Computed values

formula; method; remark; result
monoclinic Mg3P2O8(011) on top of M-NdNbO4(010); r²SCAN+rVV10 with HSE06 band edges; 4f levels left out; "valence band step from the substrate to the film -0.52 eV; conduction band step from the substrate to the film 1.54 eV"
AlGaN (Al content 50%)/AlGaN (Al content 31.25%) heterojunction on GaN(10−10); HSE06 + spin-orbit coupling; -; "conduction band step from the first layer to the second layer -0.192 eV; calculated band gap Eg of the first layer 3.979 eV; calculated band gap Eg of the second layer 3.695 eV"
Pb3Nb on amorphous Al2O3; r²SCAN with HSE06 band edges; "a learned potential made the glass; doubtful"; φBp 4.415 eV
amorphous Hf0.6Ta0.4O1.6N0.4 on 4H-SiC; r²SCAN with hybrid band edges; "a learned potential made the glass; this method failed a lab check: barrier for electrons"; conduction band step from the semiconductor to the insulator -0.091 eV
NbSr on amorphous ZrO2; r2SCAN meta-GGA; a learned potential made the glass; "vacuum work function of the electrode cleaved from the insulator 2.789 eV; rigid work of separation 3.141 J m-2"
largely disordered SrZr on top of a-Al2O3, with 2 O/nm² at the interface; r2SCAN meta-GGA; a learned potential made the glass; "vacuum work function of the electrode cleaved from the insulator 2.755 eV; rigid work of separation 3.523 J m-2"
P-4m2 AlGaAs2(100) [zincblende (110)] on Cmce BaB2Se6(001); r²SCAN+rVV10 with HSE06 band edges; -; "valence band step from the substrate to the film -0.10 eV; conduction band step from the substrate to the film -0.94 eV"
cubic SrTl(111) on a L12-ordered CuAu3(111) substrate; r²SCAN+rVV10; -; "ideal work of separation 1.98 J m-2; minimum interfacial distance 2.63 angstrom; contact potential difference V_CPD -1.59 eV"